DFT results

Crystal  Symmetry  Theory  Bulk elastic modulus [GPa]
La₅Ag  P4/mmm  GGA-PBEsol  32
Na₄GaI₅  C2/m  PET-MAD-S 1.6 (machine-learned potential)  17
Ni₂GeS₄  I-42m  MACE-MPA-0 (machine-learned potential)  41
CuAlSnS₄  I-4  GGA-PBEsol  43
NbWVC₃  Cm  GGA-PBEsol  317
Cs₃RbPd₂TeSe₃  P1  GGA-PBEsol  27
Pt₂CuLi  Pmmm  MACE-MPA-0 (machine-learned potential)  115
Ti₂RhAl₃  P3m1  PET-OMAD-S (machine-learned potential)  111
PdNiGa  P4/nmm  HSE  163
Pb₂Hg₂SeTe₃  R-3m  GGA-PBEsol  52
CoNiB₂  Amm2  HSE12s  314
CsSrScI₆  P312  GGA-PBEsol  9
CsMgAgSe₂  Cmme  GGA-PBEsol  21
Al₃PAs₂  P3m1  GFN1-xTB (tight binding)  68
YScW₁₀  C2/m  GGA-PBEsol  239
Cu3Sn2Pb  R32  GGA-PBEsol  87
InAlBSb₃  Cm  PET-OMAD-S (machine-learned potential)  58
ScHgGaAl  Pmmm  HISS  88
HfNbC₂  R3m  GGA-PBEsol  267
CaLaAu2As2  P-3m1  GGA-PBEsol  76
TiV₂CN₂  P-3m1  GGA-PBEsol  320
TlIn3Br4  Cmmm  GGA-PBEsol  21
In3Ga3Sb5P  Cm  GGA-PBEsol  49
CdSn4Te5  I4/mmm  GGA-PBEsol  48
CdSnGeZnSe4  Pm  GGA-PBEsol  31
HfTi2C3  P-3m1  GGA-PBEsol  200
Cu₂ZnSiSe₂Te₂  Fmm2  GGA-PBEsol  65
Ca₂HgNP  P4/mmm  r²SCAN  73
NbTe₂Br₂  P-1  rev-vdW-DF2  26
Cd₄SSe₂Te  Amm2  GGA-PBEsol  50
MgNi₂Ga  P4/mmm  GGA-PBEsol  135
Sc2Zn  Cmcm  GGA-PBEsol  70